Simulation summary

DFT-PBE run on RuCoPtSi6 (Imm2), +0.75% biaxial strain in the (100) plane finished: longest Co–X distance (X = first-shell neighbor) = 2.337 Å, out-of-plane strain normal to (100) = -0.615 %
DFT-PBEsol run on CoCuRu2 (Pmmm, orthorhombic), +1.5% biaxial strain in the (001) plane (remark: doubtful) finished: longest Co–X distance (X = first-shell neighbor) = 2.603 Å, out-of-plane strain normal to (001) = -1.552 %